Computed values

formula, space group, case, functional, result
cristobalite-like BO4P, -, -, MS2, electron effective mass 0.55 m_e
ScGe2NbO6, Amm2, -3% biaxial strain in the (001) plane, PBE, "energy relative to the unstrained cell 14.78 meV/atom; mean in-plane stress, positive in tension -5.549 GPa"
C2YZn3, P6/mmm, -, PBE, volume 13.2 Å³/atom
C2HfSi, P63mc, -, PET-OMat-S (machine-learned potential), lowest optical phonon at the zone centre (negative if imaginary) 35.05 cm⁻¹